Calculated properties

## Ge_Ga with added H near the a-HfO2/a-InGa3Zn2O8 interface, 3.3 Å into the amorphous InGa3Zn2O8 from interface 1
DFT (r2SCAN) results
remark: one site in one model; includes a wider rearrangement of the stack; not checked against measurements
E_bind (> 0 if bound) relative to interstitial H 4.9 Å into amorphous InGa3Zn2O8, E_F at VBM (a-InGa3Zn2O8): -0.14 eV
binding energy relative to interstitial H 4.9 Å into amorphous InGa3Zn2O8, bound positive, midgap Fermi level of amorphous InGa3Zn2O8: -0.14 eV
binding energy of H relative to interstitial H at 4.9 Å into the amorphous InGa3Zn2O8, positive for bound, E_F at the a-InGa3Zn2O8 CBM: -0.14 eV